Computed values

crystal; symmetry; system; functional; remark; result
Ti9In3O2(001) surface; #12; -; the study of a molecule's splitting in DFT (r2SCAN, on a path from the gas that only a learned potential relaxed); on the Ti3In side of (001); barrier to splitting gaseous N2 in r2SCAN 0.00 eV
PrSnGe; Cmcm; (010) surface; DFT (r2SCAN); on the Pr side of (010), next to Ge and Pr; "barrier to splitting gaseous N2 in r2SCAN 1.62 eV; barrier to splitting adsorbed N2 in r2SCAN 2.26 eV; transition-state energy for splitting N2 in r2SCAN 1.620 eV; energy of N2's fragments side by side in r2SCAN 0.54 eV"
ThMn3Al2(010) surface; #65; -; DFT (r2SCAN); on the ThMn side of (010), nearest to Mn; barrier to splitting gaseous N2 in r2SCAN 0.02 eV
Ca2ZnGa3(20-1) surface; #8; -; DFT (r2SCAN); on the CaGa side of (20−1), next to Ca and Ga; "barrier to splitting gaseous N2 in r2SCAN 1.44 eV; barrier to splitting adsorbed N2 in r2SCAN 1.72 eV; transition-state energy for splitting N2 in r2SCAN 1.442 eV; energy of N2's fragments side by side in r2SCAN 0.16 eV"
Y3Si2(001) surface; #127; -; DFT (r2SCAN); on the Y side of (001), with the saddle 2.40 eV below the gas; barrier to splitting gaseous N2 in r2SCAN 0.00 eV
K2MnP2(010) surface; #72; -; DFT (r2SCAN); on (010), next to K, Mn and P; "barrier to splitting gaseous N2 in r2SCAN 2.15 eV; barrier to splitting adsorbed N2 in r2SCAN 2.26 eV; transition-state energy for splitting N2 in r2SCAN 2.148 eV; energy of N2's fragments side by side in r2SCAN 0.32 eV"
Y2Ge(100) surface; #62; -; DFT (r2SCAN); on the second side of (100), with the saddle 2.44 eV below the gas; barrier to splitting gaseous N2 in r2SCAN 0.00 eV
Ca2Rh3Si(0001) surface; #166; -; DFT (r2SCAN); on (0001), next to Ca and Rh; "barrier to splitting gaseous N2 in r2SCAN 0.34 eV; barrier to splitting adsorbed N2 in r2SCAN 1.49 eV; transition-state energy for splitting N2 in r2SCAN 0.34 eV"